{"compound": "monoclinic HfO2", "space_group": "P21/c", "system": "S on O's site next to interstitial H, charge +1, on the O site with 3 Hf at 2.04 to 2.14 Å", "method": "DFT (r2SCAN)", "Hf Bader charge (one atom, 3.0 Å from the defect center) [e]": 2.59, "mean Bader charge per atom for 3 O atoms lying 3.2 Å from the defect center [e]": -1.32, "O Bader charge (one atom, 3.6 Å from the defect center) [e]": -1.36, "mean Bader charge per atom for 2 O atoms lying 3.8 Å from the defect center [e]": -1.35, "O Bader charge (one atom, 4.0 Å from the defect center) [e]": -1.35, "O Bader charge (one atom, 4.1 Å from the defect center) [e]": -1.29}